Task: estimate the HSE06 result for Ti substituting for Zr in ZrF4 (zirconium tetrafluoride) (space group I41/amd, no. 141) (1 in every 8 substituted).
Answer: calculated widest gap near the Fermi level 6.185 eV and calculated gap between filled and empty levels 6.185 eV

Measurements on In2Ge2O7 (C2/m) find a band gap of 4.43 eV.
Task: estimate the HSE06 result for monoclinic indium germanate.
Answer: calculated widest gap near the Fermi level 3.891 eV and calculated gap between filled and empty levels 3.891 eV

Task: estimate the PBEsol result for Pb6SSe3Te2 (space group C2/m).
Answer: calculated widest gap near the Fermi level 0.281 eV and calculated gap between filled and empty levels 0.281 eV

When undoped TeO2 (α, P41212) is measured, the optical gap is 3.75 eV.
Task: estimate the HSE06 result for As substituting for O (next to 1 Te) in gamma-tellurium dioxide (1 in every 16 substituted).
Answer: calculated widest gap near the Fermi level 1.491 eV, calculated gap between filled and empty levels 1.491 eV, net spin moment of the cell 1 μB and largest spin moment on one atom 0.516 μB

Task: estimate the PBEsol result for Ge2Na2O6SZr (space group P1, no. 1) (dopants close together).
Answer: calculated widest gap near the Fermi level 3.133 eV and calculated gap between filled and empty levels 3.133 eV

Task: estimate the HSE06 result for a neutral Zr-site vacancy in Mg2N4TiZr (space group P2/m, no. 10) (calculated in a cell of 48 atoms) (remark: doubtful: the moment doesn't fit the electron count, so bands are partly filled on this k-mesh).
Answer: calculated widest gap near the Fermi level 0.698 eV, calculated gap between filled and empty levels 0.000 eV, net spin moment of the cell 2.75 μB and largest spin moment on one atom 0.628 μB

Task: estimate the HSE06 result for Cr substituting for vanadium in MgO10P2V2 (space group C2/m, no. 12) (1 in every 6 substituted) (remark: doubtful).
Answer: calculated widest gap near the Fermi level 2.532 eV

Q: What does SOGGA11-X give for Zn substituting for Cu in 2H-copper aluminum oxide (1 in every 8 substituted)?
A: The calculated widest gap near the Fermi level is 1.976 eV, the net spin moment of the cell is 1 μB and the largest spin moment on one atom is 0.216 μB.